Simulation summary

formula & space group & system & method & electron affinity [eV] \\
\hline
ordered Sn₀.₅Ge₀.₅SSe & Cm, #8 & two-dimensional structure, thickness of 2 layers & LDA & 5.91 \\